| Formula | Case | Functional | Remark | Arrhenius activation energy for desorption of the gaseous product at 250 °C [eV] | lg(k_des/s⁻¹) for gaseous product desorption, T = 250 °C |
|---|---|---|---|---|---|
| amorphous SiO2 with 4.1 OH per nm² | reaction C6H15Si* + H2O → C6H16OSi + H* at a full inhibitor layer of butyl(dimethylamino)dimethylsilane (bound by SiMe2(nBu)(NMe2) + H* → SiC6H15* + C2H7N; 2.1 per nm²), 1.45 nm² cell, gas at 10 Pa | transition-state theory on HSE06-D3(BJ)//r2SCAN+rVV10 | r2SCAN+rVV10 missed its lab check on layers' densities and losses; one patch of a glass that a learned potential made; the slab has a lower form | 1.08 | 8.5 |
| a-HfO₂ (6.7 OH/nm²) | reaction O-H* + Mo(NMe2)4 → O-Mo(NMe2)3* + HNMe2 (Mo(NMe2)4 = tetrakis(dimethylamido)molybdenum), surface cell area 1.19 nm², p = 10 Pa | transition-state theory on rev-vdW-DF2//r2SCAN+rVV10 | not checked against measurements; one patch of a glass that a learned potential made; the path was followed in a higher electronic state | 0.61 | 12.2 |